DFT results

crystal; symmetry; system; theory; remark; result; measured
Co5Cu7; Cmmm; -; r2SCAN; -; formation energy 0.12 eV atom⁻¹; -
Na2NiH4; I4/mmm; -; PET-OMat-S (machine-learned potential); without LO-TO splitting; highest Γ-point phonon frequency 1457 cm⁻¹; -
cubic PbCsBr₃; #221; -; PBEsol; -; theoretical minimum direct band gap 1.445 eV; -
SrCaTiO4; Cmcm; on the lattice of SrCaGeO4; mBJ; doubtful; hole effective mass mh* harmonically averaged over directions 1.667 m_e; -
AlGa₄AsP₄; #44; -; PET-OMat-S (machine-learned potential); -; volume per atom 21.4 Å³/atom; -
Na2HI; P4/mmm; -; r2SCAN; -; "lowest photon energy hν with α ≥ 10 μm⁻¹ 4.026 eV; reflectance at 589 nm 8.837 %; RI at 589 nm 1.846; k (589 nm) 0.000; RI at 193 nm 1.851; k (193 nm) 0.675"; -
TiWAl6; C2/m; -; EAM (force field); doubtful: it relaxed to a cell whose proportions differ from the given one's by over 8%; bulk elastic modulus 81 GPa; -
Cu₃V; #221; in the unit cell of VIr₃; PBEsol+DMFT; -; "max. long-lived d moment (PM state) 3.153 Bohr magnetons; maximum instantaneous local moment of a d shell 3.371 Bohr magnetons"; -
MnZr₂; #139; -; LDA; -; volume per atom 17.0 Å³/atom; -
tetragonal Cd₃P₂; -; -; PBEsol; -; formation energy -0.02 eV atom⁻¹; formation enthalpy -100.9 kJ/mol (298 K)
Pt₃LaGe; #99; -; PBEsol+SOC; -; density of states within about 0.2 eV of the Fermi energy 0.546 states/eV per atom; -
Mn₃Zn₃Se₂Te₄; #156; -; HSE06; doubtful: the run may have ended in a false, metastable or unconverged electronic or spin state; theoretical bandgap energy 0.56 eV; -
MnCuBaTe₃; #11; in the unit cell of BaCuMnSe₃; PBEsol+DMFT; -; theoretical bandgap energy 0.00 eV; -
SbIn₃O₆; #11; -; HSEsol; -; theoretical bandgap energy 1.85 eV; -
Ge3Se; Cmcm; -; HSE06; -; formation energy 0.30 eV atom⁻¹; -
B19 IrW; #51; -; optB88-vdW; -; "isotropic aggregate VS 2.986 km/s; elastic Debye temperature θD 399.0 K"; -
In₂TeSe; #186; -; r²SCAN+D3(BJ); -; theoretical minimum direct band gap 0.581 eV; -
Hg₂PdK₂Cl₈; #12; +3% (100) biaxial strain; GLLB-SC; doubtful; electron effective mass 2.69 m_e; -
AlAsO₄; #5; -; MACE-MPA-0 (machine-learned potential); -; "arithmetic mean of the Voigt and Reuss shear moduli 24.36 GPa; polycrystalline Young's modulus (Hill) 49.51 GPa; maximum zone-centre vibrational frequency of the computational cell 1007 cm⁻¹; configurational energy (C2221 ordering taken as zero) 147.8 meV atom⁻¹; Voigt-Reuss-Hill Poisson ratio ν_VRH 0.016; aggregate compressional wave velocity VP 4.262 km/s"; -
ReCa₂O₄; #139; -; TASK; -; density of states within about 0.2 eV of the Fermi energy 0.249 states/eV per atom; -
Ni₆N; #162; -; MACE-MPA-0 (machine-learned potential); -; "arithmetic mean of the Voigt and Reuss shear moduli 84.34 GPa; polycrystalline Young's modulus (Hill) 223.2 GPa; elastic stiffness constant C11 340.2 GPa; elastic stiffness constant C12 155.3 GPa; elastic stiffness constant C13 143.3 GPa; elastic stiffness constant C33 333.1 GPa"; -
NbHfO₄; #119; -; r2SCAN; -; density of states within about 0.2 eV of the Fermi energy 0.841 states/eV per atom; -
Mo5Cr; C2/m; -; r2SCAN; -; density of states within about 0.2 eV of the Fermi energy 0.580 states/eV per atom; -
HfVSe3Te; Pm; spins ferromagnetic; LDA; -; "density of states within about 0.4 eV of the Fermi energy 0.586 states/eV per atom; spin polarization P close to the Fermi level 50.65 %; maximum spin magnetic moment on a single atom 1.176 Bohr magnetons"; -